First-principles data

At the DD-PBE0 on HSE06 geometries level, N in an interstitial position paired with N in an interstitial position in 4H-SiC (4H polytype, charge -1, spin 1/2, about C1 symmetry, nucleus: C with 2 N at 1.38 to 1.40 Å and 2 Si at 1.84 to 1.86 Å, 1.38 Å from the atom with the most spin) (remark: this charge is never the stable one) shows an isotropic ¹³C hyperfine coupling a of -14.1 MHz, an axial ¹³C hyperfine coupling b (A∥ = a + 2b) of 8.98 MHz and a net spin on the atom (in its Voronoi cell) of 0.073 electrons.

At the HSE level, a vacancy of C in C (Fd-3m) (charge +1, spin 1/2, about C2v symmetry, nucleus: C with 4 C at 1.53 to 1.55 Å, 2.42 Å from the atom with the most spin, mean of 2 alike) shows an isotropic ¹³C hyperfine coupling a of 26.3 MHz, an axial ¹³C hyperfine coupling b (A∥ = a + 2b) of 4.16 MHz, a net spin on the atom (in its Voronoi cell) of 0.031 electrons, a net s spin on the atom (in its PAW sphere) of 0.004 electrons and a net p spin on the atom (in its PAW sphere) of 0.021 electrons.

At the DD-PBE0 on HSE06 geometries level, a C atom occupying a Si lattice site paired with a Si vacancy in β-Si₃N₄ (charge 0, spin 1, about C1 symmetry, nucleus: C with 3 N at 1.28 to 1.43 Å, part of the defect, 3.46 Å from the atom with the most spin) (remark: the ground state is unsure) shows an isotropic ¹³C hyperfine coupling a of -1.11 MHz, an axial ¹³C hyperfine coupling b (A∥ = a + 2b) of 0.26 MHz and a net spin on the atom (in its Voronoi cell) of 0.000 electrons.